{"formula": "B4 ZnO", "case": "Os_Zn, in its lowest form at each charge", "xc": "HSEsol", "remark": "not checked against measurements", "transition level above valence band (+3/+2) [eV]": 0.85, "pressure coefficient of the transition level's height above the valence band (+3/+2) [meV/GPa]": -37, "pressure coefficient of the transition level's depth below the conduction band (+3/+2) [meV/GPa]": 52}
{"formula": "amorphous In-Ga oxide (In:Ga = 1:2)", "case": "O atom (bonded to 2 In and 1 Ga; 3.79 Å from the defect) at interstitial H (charge -1; as a hydroxyl; nearest metals In at 2.5 Å, In at 2.5 Å, Ga at 2.5 Å, Ga at 2.6 Å and In at 2.6 Å)", "xc": "DFT-r2SCAN", "remark": "such values missed their lab check; a learned potential made the glass; metals trap two of the electrons, and in HSE06 such forms are almost never as stable as charge +1", "quadrupole coupling C_Q of ¹⁷O [MHz]": 4.98, "field-gradient asymmetry η": 0.60}
{"formula": "interstitial O near the interface of Hf0.5Zr0.5O2/SiO2 on Si(001)", "case": "0.9 Å into the amorphous SiO2 from interface 1, the upper (001) face of Si against SiO2, bonded to 2 Si at charge +1, bonded to 2 Si at charge -2, Fermi level at the VBM of Si, against O2 molecules", "xc": "DFT-HSE06", "remark": "one site in one model; its rebonding leaves an atom further out short of a bond; the defect moves or rebonds away from this site; not converged with the cell's size; not checked against measurements", "formation energy (charge +1) [eV]": -1.23, "formation energy (charge 0) [eV]": -1.18, "formation energy (charge -1) [eV]": -0.43}
{"formula": "reaction Ni(dmap)2* → Ni(CH3N(CH3)CH2C(CH3)O)(dmap)* + H* on Al/Ni-terminated NiAl(110) precovered with 4.9 Al(CH3) per nm²", "case": "1.64 nm² cell, dmap: 1-dimethylamino-2-propoxide", "xc": "rev-vdW-DF2", "remark": "the barrier may be too high, as the path starts above the reactants' lowest state", "C-H distance in the transition state (breaking bond) [Å]": 2.05, "magnitude of the transition state's imaginary frequency (rigid slab) [cm-1]": 129, "net Bader charge on the adsorbate in the transition state [e]": 0.24, "zero-point correction to the forward barrier [eV]": -0.20}